Simulation summary

InAl₅As₃Sb₃ [P3m1], Si-for-Sb substitution (site 3 of 3), 1 in 9
functional: r²SCAN
calculated largest gap near E_F: 0.482 eV
calculated electronic gap between occupied and empty levels: 0.000 eV

Ta5Rh [P4/mmm], Mn substituting for Ta (site 2 of 3), 1 in 20
functional: TM
near-Fermi-level density of states (DOS, window half-width ≈ 0.4 eV): 0.874 states/eV per atom
spin polarisation of the electronic states near the Fermi level: 6.44 %
net spin magnetisation per cell: 3.617 μ_B
largest local spin magnetic moment μ_spin: 3.374 μ_B